ZrSn2S3Se3 [No. 156] was studied in HSE06+D3(BJ) (remark: without LO-TO splitting), where its top zone-centre optical mode equals 349 cm^-1.